Simulation summary

When an O atom (bonded to 1 In, 2 Ga and 1 Zn; 2.57 Å from the defect) at interstitial H (charge -1; as H on metal; nearest metals Zn at 1.6 Å, Zn at 1.7 Å, Ga at 2.5 Å, Ga at 2.8 Å and In at 3.5 Å) in InGaZnO4 in the amorphous phase is calculated with LAK on r2SCAN geometries (remark: such values missed their lab check; a learned potential made the glass; usually not the lowest form at this charge; includes a lasting rearrangement of the glass), the ¹⁷O quadrupolar coupling constant C_Q is 2.52 MHz.